Calculated properties

When V_Mo⁰ (site 4 of 7) in Ti3Mo13 (Amm2, no. 38) (32-atom cell, Ti-rich) is calculated with MS1 (remark: doubtful: it includes the strain energy of another functional's geometry), the E_form is 3.84 eV.
We ran WC on In_Ag⁰ in Heusler ScAg2In (64-atom cell, from the pure elements) (remark: doubtful: it includes the strain energy of another functional's geometry) and found that its E_form is 0.14 eV.
When V_La⁰ in MgLa2Ni4Sb3 (P-4m2, no. 115) (30-atom cell, from the pure elements) is calculated with TM (remark: doubtful: it includes the strain energy of another functional's geometry), the E_form is 4.61 eV.
When Li_i⁰ in TaW2SnS8 (Imm2, no. 44) (24-atom cell, from the pure elements) is calculated with SOGGA11 (remark: doubtful: it includes the strain energy of another functional's geometry), the E_form is -1.61 eV.
We ran r²SCAN on a neutral Fr vacancy in Fr2PtTe2 (Immm) (35-atom cell, from the pure elements) and found that its E_form is 2.06 eV.
When Ni_Pt⁰ (next to 7 Al and 1 Ni) in Pt3NiCuAl7 (Amm2, no. 38) (24-atom cell, from the pure elements) is calculated with PBEsol, the E_form is 1.28 eV.
When Ti_Rh⁰ (next to 4 Mg, 6 Rh and 4 Ti) in MgTi2Rh3 (P4/mmm, no. 123) (24-atom cell, from the pure elements) is calculated with r²SCAN, the E_form is 2.51 eV.
When C_i⁰ in AgCu7 (Cmmm, no. 65) (32-atom cell, Cu-rich) is calculated with BEEF-vdW (remark: doubtful: it includes the strain energy of another functional's geometry), the E_form is 2.86 eV.
We ran PET-OMAD-S (machine-learned potential) on V_Mg⁰ in Ca2MgAu (P4/mmm, no. 123) (32-atom cell, from the pure elements) and found that its E_form is 0.56 eV.
We ran HSE06 on a neutral Pt-on-Cu antisite (next to 3 Cu and 5 Pt) in Y2Pt5Cu5 (Pmmm) (24-atom cell, from the pure elements) (remark: doubtful: it includes the strain energy of another functional's geometry) and found that its E_form is -0.40 eV.
When Se_S⁰ (site 7 of 7) in TaSn3S7Se (P3m1, no. 156) (36-atom cell, from the pure elements) is calculated with rev-vdW-DF2 (remark: doubtful: it includes the strain energy of another functional's geometry), the E_form is 0.37 eV.
We ran PBEsol on Pb_Ti⁰ in BaPbTi2O6 (Amm2, no. 38) (30-atom cell, from the pure elements) and found that its E_form is 7.79 eV.
When Mo_V⁰ in V2MoFe (P4/mmm, no. 123) (32-atom cell, from the pure elements) is calculated with PET-MAD-S 1.6 (machine-learned potential), the E_form is 0.73 eV.
We ran PBEsol on a neutral N-on-C antisite in CoCN2 (P63/mmc) (32-atom cell, from the pure elements) and found that its E_form is 0.87 eV.
We ran r2SCAN+rVV10 on V_Se⁰ in Tl2SeBr6 (I4/m, no. 87) (36-atom cell, from the pure elements) and found that its E_form is 2.83 eV.
When Sc_Zn⁰ in Sc2HfZn6 (P6/mmm, no. 191) (27-atom cell, from the pure elements) is calculated with SevenNet-l3i5 (machine-learned potential), the E_form is 1.44 eV.
When V_Zn⁰ (6-fold site) in Sr3Zn8Ga3 (C2/m, no. 12) (28-atom cell, from the pure elements) is calculated with PBEsol, the E_form is 0.67 eV.
When a neutral Ga vacancy (site 4 of 5) in InGa5P2As4 (Pmm2) (24-atom cell, from the pure elements) is calculated with PBEsol, the E_form is 3.10 eV.
We ran PBEsol on F_i⁰ in K3ZnF6 (I4/m, no. 87) (30-atom cell, from the pure elements) and found that its E_form is 0.27 eV.
We ran SevenNet-0 (machine-learned potential) on He_i⁰ in Ta3Nb2Au (P4/mmm, no. 123) (24-atom cell, from the pure elements) (remark: doubtful) and found that its E_form is -0.14 eV.
When Zn_Mg⁰ (12-fold site) in Mg2ScZn (P4mm, no. 99) (32-atom cell, from the pure elements) is calculated with LDA (remark: doubtful: it includes the strain energy of another functional's geometry), the E_form is 0.09 eV.
When a neutral Bi interstitial in CaBi (P4/mmm) (32-atom cell, Bi-rich) is calculated with PET-OMat-S (machine-learned potential), the E_form is 1.86 eV.
We ran r²SCAN on Sc_i⁰ in Sc6GeSe2S3 (C2/m, no. 12) (36-atom cell, from the pure elements) and found that its E_form is 4.64 eV.
When V_Au⁰ in Nb5Au2 (I4/mmm, no. 139) (35-atom cell, Nb-rich) is calculated with vdW-DF2 (remark: doubtful: it includes the strain energy of another functional's geometry), the E_form is 0.21 eV.